Calculated properties

rhombohedral S3Se4TeZn8 (R3m) by B1WC (remark: doubtful: it includes the strain energy of another functional's geometry) → ΔE_mix vs. R3m Zn2SeTe and R3m Zn2SeS 14.09 meV atom⁻¹